With r2SCAN, we obtain for Hf1 Nb1 Pd1 Zr1 (P4mm) a Vzz at the Hf nucleus of 8.37 ×10²¹ V/m², a ηQ(Hf) of 0.00, a modulus of the hafnium nuclear quadrupole coupling e²Qq/h of 682 MHz, a highest Hf NQR frequency of 146 MHz, a Vzz at the Zr nucleus of 2.29 ×10²¹ V/m² and a ηQ(Zr) of 0.00.
With r2SCAN, we obtain for Ca2LaNi2 (C2/c) a hyperbolic bandwidth of 0.00 eV and a ⟨ε2^inter⟩ (800–2500 nm) of 34.